Calculated properties

compound; symmetry; case; theory; result; experimental value
Fe2B; I4/mcm, no. 140; -2.4% biaxial strain in the (001) plane; PBEsol; "lattice constant a 4.868 Å; lattice constant c 4.230 Å; density 8.117 g/cm³; mean distance to the nearest neighbour 2.102 Å; shortest distance from B to its first shell of neighbours 2.102 Å; longest distance from B to its first shell of neighbours 2.115 Å"; "unstrained Fe2B (I4/mcm): density = 7.43 g/cm³; unstrained Fe2B (tetragonal, I4/mcm): a = 5.1 Å"
Sr3FeRuO8; R3m; -; LDA; net magnetic moment 0.34 μB/atom; -
PtNi3Se6; R3, no. 146; -; rVV10; volume 19.1 Å³/atom; -
Ag3AuSb4Te4; P1, no. 1; P1 order; PBEsol; "lattice constant a 4.460 Å; lattice constant b 7.500 Å; lattice constant c 10.41 Å; density 7.929 g/cm³; mean distance to the nearest neighbour 2.782 Å"; -